Simulation summary

formula & symmetry & functional & atomic volume [Å³/atom] \\
\hline
CaYNi4Si4 & P4/mmm & r²SCAN & 15 \\